Task: estimate the SevenNet-l3i5+D3(BJ) (machine-learned potential) result for triclinic Tl$_{4}$H$_{4}$TeSe$_{3}$ (space group P1, no. 1) (remark: doubtful).
Answer: V/N 26.1 Å³/atom

Task: estimate the SevenNet-0 (machine-learned potential) result for WNi3Cd2 (space group P4/mmm).
Answer: elastic stiffness c44 51.36 GPa, Poisson's ratio (Hill) 0.371, polycrystalline longitudinal sound velocity 4.166 km/s, isotropic aggregate V$_{S}$ 1.887 km/s and elastic Debye temperature θ$_{D}$ 259.5 K

Task: estimate the hybrid DFT (HSE06) result for CsCl-type CoSi (space group Pm-3m).
Answer: electronic density of states near the Fermi level (within about 0.2 eV) 0.100 states/eV per atom, spin polarization around the Fermi energy 48.16 % and maximum spin magnetic moment on a single atom 1.078 μ_B

Q: What does DFT (r2SCAN) give for monoclinic PbSiO$_{4}$ (space group P2/c, no. 13)?
A: The theoretical density is 7.887 g cm⁻³, the average nearest-neighbor distance is 1.828 Å, the lattice parameter along the a axis is 4.657 Å, the cell parameter along the b axis is 5.569 Å, the cell parameter along the c axis is 4.882 Å and the conventional-cell β is 95.55 °.